compound  space group  functional  remark  result
clinopyroxene CoCaGe2O6  -  r2SCAN+U  -  average spin moment per Co atom including induced moments 3 Bohr magnetons
MoPaPb2O6  C2/m, No. 12  r2SCAN+U  -  average spin moment per Mo atom including induced moments 3 Bohr magnetons
CrZrGe  Pnma, No. 62  r²SCAN  -  average spin moment per Cr atom including induced moments 2.8 Bohr magnetons
Rb2CuCl4·2H2O  P42/mnm, No. 136  r2SCAN+U  -  average spin moment per Cu atom including induced moments 1 Bohr magnetons
Ni6VTi  P-6m2, No. 187  r²SCAN  -  average spin moment per V atom including induced moments 0.93 Bohr magnetons
In2FeTeSe3  P1, No. 1  r2SCAN+rVV10  -  average spin moment per Fe atom including induced moments 4 Bohr magnetons
CuSeO4  Pnma, No. 62  r²SCAN  Some of its fitted couplings may be false, so none of these values can be relied on  average spin moment per Cu atom including induced moments 1 Bohr magnetons
SrFeAgP  P4/nmm  r²SCAN  -  average spin moment per Fe atom including induced moments 2.5 Bohr magnetons
CrInNa2O4  P2/m, No. 10  r2SCAN+U  -  average spin moment per Cr atom including induced moments 3 Bohr magnetons
Sr3YMg4  P4/mmm  r²SCAN  -  average spin moment per Y atom including induced moments 0.24 Bohr magnetons
InFeBa2O6  P4/mmm, No. 123  r²SCAN  -  average spin moment per Fe atom including induced moments 3.45 Bohr magnetons
MnBiSbO6  P-31c, No. 163  r2SCAN+U  -  average spin moment per Mn atom including induced moments 3 Bohr magnetons
AlFe3C  R-3m, No. 166  r²SCAN  With all its spins parallel, the crystal lies 82 meV per spin above this order in r2SCAN, which is far less than in the model. So its spins don't follow the model, and none of these values can be relied on  average spin moment per Fe atom including induced moments 2.09 Bohr magnetons
PtCuBa2O6  P-3m1, No. 164  r²SCAN  -  average spin moment per Cu atom including induced moments 1.17 Bohr magnetons
Ba2CrF6  P21/c  r2SCAN+U  -  average spin moment per Cr atom including induced moments 4 Bohr magnetons
LiMnF4  I41md  r2SCAN+U  -  average spin moment per Mn atom including induced moments 4 Bohr magnetons